First-principles data

formula, space group, method, bulk modulus [GPa]
spinel Lu2MgSe4, -, DFT (r2SCAN), 59
MAB phase Mn2AlB2, Cmmm, DFT (r2SCAN), 137